First-principles data

GeO2 film on the Ge(001) substrate, Ge atom (bonded to 2 O at 1.75 to 2.04 Å and 2 Ge at 2.43 to 2.45 Å; 2.5 Å from the defect's centre; 1.0 Å into the Ge from the interface) at interstitial H (charge +1; 0.1 Å into the amorphous GeO2 from the interface) in a stack by PBEsol ΔSCF on HSE06 geometries (remark: atoms' shifts narrowly missed their lab check; one small model of the interface; a final state kept from drawing electrons into an empty level) => Ge 2p core-level shift relative to the same atom in the defect-free structure 0.59 eV, initial-state Ge 2p binding energy shift relative to the same atom in the defect-free structure 0.74 eV, core-hole screening contribution to the Ge 2p shift with respect to the same atom in the absence of the defect -0.15 eV
pseudomorphic Si0.5Ge0.5 layer on the Si(001) substrate, Ge atom (bonded to 4 Si at 2.38 to 2.40 Å; 2.6 Å from the defect's centre; 7.7 Å into the Si0.5Ge0.5 from the other interface) at interstitial H (charge -1; 7.5 Å into the Si0.5Ge0.5 from the interface) in a stack by r²SCAN ΔSCF on HSE06 geometries (remark: atoms' shifts narrowly missed their lab check; one small model of the interface) => ΔBE(Ge 2p) vs. the interior average of defect-free Si0.5Ge0.5 -0.32 eV